With r2SCAN, we obtain for NbNaSiO$_{5}$ [P2$_{1}$/c] a compression modulus of 91 GPa.
With r2SCAN, we obtain for Sc$_{2}$S$_{3}$ [C2/m] an E$_{form}$ of -2.1 eV atom⁻¹. Measurements on Sc2S3 (Fddd) find a formation enthalpy of -1171.5 kJ/mol (298 K).
With r2SCAN, we obtain for the (331) surface plane of Pt$_{2}$TiZr$_{3}$N [Fd$\bar{3}$m] a γ$_{surf}$ of 2.3 J/m^2.
Calculations on the (0001) surface plane of InZr$_{4}$C$_{3}$ [P6$_{3}$/mmc] with PBEsol yield a γ$_{surf}$ of 1.7 J/m^2.
Calculations on PtCuF$_{6}$ [P$\bar{1}$] (temperature: 300, mass of: Pt, mass: 72.6) with Boltzmann equation in the hybrid HSE06, with Pt's mass set to 72.6 (remark: without scattering by spins) yield a b-axis lattice thermal conductivity κ$_{lat}$ at 300 K with mass substitution on one element (HSE06, phonon BTE) of 2.97 W m⁻¹ K⁻¹ and a lattice thermal conductivity along the c axis at 300 K (BTE, HSE06) with the atomic mass of one element altered of 3.93 W m⁻¹ K⁻¹.
Calculations on BaSn$_{2}$F$_{6}$·H$_{2}$O [P$\bar{1}$] with r2SCAN+rVV10 yield a compression modulus of 31 GPa.
With HSE06 with independent particles, we obtain for Na2AuP [Cmcm] (wavelength: 589) a HSE06 absorption coefficient at 589 nm of 26.93 per μm and an electronic dielectric constant ε$_{∞}$ (HSE06, IPA) of 9.47.
With r2SCAN, we obtain for the (0001) surface plane of Al$_{3}$B$_{5}$ [R$\bar{3}$m] an electron work function of 4.5 eV.
Calculations on Sc2Ge2O7 [Fd-3m] with HSE06 yield a calculated smallest valence-to-conduction band separation at the same k-point of 5.74 eV.
With HSE06, we obtain for RhAlZnO$_{4}$ [Imma] (temperature: 300) a BTE-predicted c-direction phonon thermal conductivity κ$_{ph}$ at 300 K in HSE06 of 43.43 W m⁻¹ K⁻¹.
Calculations on ClO$_{3}$F [R3m] with HSE06 yield a calculated E$_{gap}$ of 6.8 eV.
With HSE06, we obtain for Ta$_{2}$AlLiO$_{5}$ [P$\bar{6}$c2] a calculated E$_{gap}$ of 1.5 eV.
Calculations on the (310) surface plane of Nb$_{2}$Ti [P2$_{1}$/m] with r2SCAN+rVV10 yield an electron work function of 4.6 eV.
Calculations on RbTiO$_{10}$N$_{3}$ [P2$_{1}$/c] with HSE06 yield a calculated smallest valence-to-conduction band separation at the same k-point of 4.39 eV and a calculated E$_{g}$^SOC of 4.39 eV.
Calculations on the (011) surface plane of HfRb$_{2}$O$_{3}$ [P2$_{1}$/m] with r2SCAN (remark: perhaps lowered by a distortion) yield a γ$_{surf}$ of 0.4 J/m^2.
Calculations on CdBe2Te3 [Cmc21] with r2SCAN+rVV10 yield a magnetic moment of 0.0 μ_B/atom.
With r2SCAN, we obtain for PtLu$_{2}$Te [R$\bar{3}$m] a magnetic moment of 0.0 μ_B/atom.
With r2SCAN+rVV10, we obtain for Po$_{3}$Se$_{4}$ [R$\bar{3}$m] an E$_{form}$ of 0.0 eV atom⁻¹.
With HSE06, we obtain for In$_{3}$Li$_{2}$Si$_{2}$As [Imm2] a calculated E$_{gap}$ of 0.8 eV.
Calculations on RuB [I4$_{1}$md] with r2SCAN yield a magnetic moment of 0.0 μ_B/atom.
With r2SCAN, we obtain for GdMnNi3Cu [R3m] a largest atomic magnetic moment of 7.09 μ_B, a μ_0M_s of 0.29 T, an absolute DOS spin polarization at E$_{F}$ of 44 % and an energy gain of the FM state over the most stable alternative spin configuration of -30 meV per magnetic atom.
With HSE06, on the structure from r2SCAN+U, we obtain for FeKO$_{2}$ [Pna2$_{1}$] a high-frequency dielectric constant of 3.46.
With r2SCAN, we obtain for trigonal KHo2CuO4 [P-3m1] an atomic volume of 15 Å3/atom.
Calculations on the (110) surface plane of Re$_{4}$VTa$_{5}$ [P4/mmm] with PBEsol yield an electron work function of 4.7 eV.
Calculations on CuCoVO$_{5}$H [P2$_{1}$2$_{1}$2$_{1}$] with r2SCAN yield a ρ$_{calc}$ of 4.55 g/cm³, an energy above the lowest-energy combination of other phases of 49 meV per atom and a cohesive energy E$_{c}$ of 4.90 eV atom⁻¹.
Calculations on SrTcO3 [Pm-3m] (gap: own, wavelength: 365, period: 100, width: 30, height: 150) with r2SCAN, with independent particles yield a film n at 365 nm of 1.98 and an imaginary refractive index k of the film at 365 nm of 0.36.
Calculations on Nb$_{2}$PbO$_{6}$ [Pbcn] with PBEsol yield an E$_{form}$ of -2.4 eV atom⁻¹.
With r2SCAN+rVV10, we obtain for the (11$\bar{2}$0) surface plane of Au$_{3}$Cs$_{2}$Br [P$\bar{3}$m1] an electron work function of 3.0 eV.
With r2SCAN, we obtain for CrWSi$_{4}$ [P6$_{4}$22] a shear elastic modulus of 165 GPa and a modulus of elasticity of 397 GPa.
Calculations on ordered Mg$_{0.25}$Zn$_{0.75}$Te [I$\bar{4}$2m] with AMSET without the carriers' screening of phonons (r2SCAN's bands fitted to HSE06's, with spin-orbit coupling) yield a Seebeck coefficient calculated with AMSET at 900 K and an electron concentration of 10¹⁹ cm⁻³ of -233 uV/K, a 1/τ$_{POP}$ (electrons, pure crystal, 900 K) of 94.1 per ps, a fraction of electron scattering due to polar phonons in the pure crystal at 900 K of 92 % and an electrical conductivity at an electron concentration of 10¹⁹ cm⁻³ and 900 K (AMSET) of 112 S/cm.
With r2SCAN, we obtain for the (10$\bar{1}$4) surface plane of Al$_{9}$Ni$_{3}$Dy [R32] (without spin polarization) an electron work function of 4.0 eV.
With r2SCAN, we obtain for VHfN$_{3}$ [P6$_{3}$/mmc] an atomic volume of 11 Å3/atom.